DFT results

Zr4ZnO2 [Cmcm, #63] / r2SCAN meta-GGA / mean atomic volume: 15.4 A^3/atom
Sr2(CN2)F2 [P-3m1, #164] / r²SCAN+rVV10 / mean atomic volume: 16.6 A^3/atom
PH4Br (phosphonium bromide) [P4/nmm, #129] / r²SCAN+rVV10 / mean atomic volume: 12.7 A^3/atom
AlNb3O9 [C2/c, #15] / r2SCAN meta-GGA / mean atomic volume: 15.4 A^3/atom
Y3Co3Ru [Cmcm] / r2SCAN meta-GGA / mean atomic volume: 19.1 A^3/atom
LiCo5S8 [F-43m, #216], spin polarization neglected / r2SCAN meta-GGA / mean atomic volume: 14.9 A^3/atom
AcOF (actinium oxyfluoride) [F-43m, #216] / r²SCAN+rVV10 / mean atomic volume: 17.4 A^3/atom
BaAg2Al3 [P6/mmm, #191] / r2SCAN meta-GGA / mean atomic volume: 21.6 A^3/atom
Pd2Se3 [Pmmn, #59] / r2SCAN meta-GGA / mean atomic volume: 24.9 A^3/atom
BaMg2Al2N4 [Cm, #8] / r2SCAN meta-GGA / mean atomic volume: 12.8 A^3/atom
Na2NiH5 [P4/mmm] / r2SCAN meta-GGA / mean atomic volume: 10.3 A^3/atom
Co9Si4B2 [I-42m, #121] / r2SCAN meta-GGA / mean atomic volume: 9.9 A^3/atom